Computed values

[transition-state theory on rev-vdW-DF2//r2SCAN+rVV10] amorphous HfO₂ film surface with an areal OH density of 6.7/nm², reaction HfCp(OMe)3 → Hf(C5H5)(OMe)2* + OMe* (HfCp(OMe)3 = (cyclopentadienyl)trimethoxohafnium), 1.19 nm² cell, gas at 10 Pa (remark: this method missed its lab check on sticking probabilities; a lower path may exist; one patch of a glass that a learned potential made; with estimated vibrations): base-10 logarithm of the unimolecular rate constant from the adsorbed state in s⁻¹ at 250 °C = 1.3